First-principles data

| Compound | Case | Functional | Remark | ΔV (electrostatic potential averaged over atomic sites, layer 2 − layer 1, counted from the bottom) [mV] | ΔV (electrostatic potential averaged over atomic sites, layer 3 − layer 2, counted from the bottom) [mV] | ΔV (electrostatic potential averaged over atomic sites, layer 4 − layer 3, counted from the bottom) [mV] | ΔV (electrostatic potential averaged over atomic sites, layer 5 − layer 4, counted from the bottom) [mV] | ΔV (electrostatic potential averaged over atomic sites, layer 6 − layer 5, counted from the bottom) [mV] |
|---|---|---|---|---|---|---|---|---|
| a 6-layer stack of WSe2 in AbA BcB AbA CaC BcB CaC stacking | sites lettered from the bottom, anions in capitals | HSE06 on r2SCAN+rVV10 geometries | not checked against measurements | -36.2 | 45.5 | 46.5 | 45.4 | -51.8 |
| a 6-layer stack of WS2 in AbA BcB CaC BcB CaC BcB stacking | sites lettered from the bottom, anions in capitals | HSE06 on r2SCAN+rVV10 geometries | not checked against measurements | -41.7 | -48.8 | 49.0 | -49.1 | 41.3 |